wurtzite AlN, C substituting for N neighboring C substituting for N, charge -1, spin 1/2, about Cs symmetry, nucleus: Al with 3 N at 1.89 to 1.92 Å and 1 C at 1.92 Å, 1.92 Å from the atom with the most spin, mean of 2 alike
functional: r2SCAN on HSE06 geometries
²⁷Al nuclear quadrupole coupling constant (NQCC): -6.20 MHz
integrated spin magnetization in the atom's Voronoi volume: 0.021 electrons

sapphire (Al2O3), Co substituting for Al, charge -1, spin 3/2, about C3 symmetry, nucleus: Al with 6 O at 1.81 to 1.98 Å, 3.57 Å from the atom with the most spin, mean of 3 alike
functional: r2SCAN on HSE06 geometries
²⁷Al nuclear quadrupole coupling constant (NQCC): -3.67 MHz
integrated spin magnetization in the atom's Voronoi volume: 0.001 electrons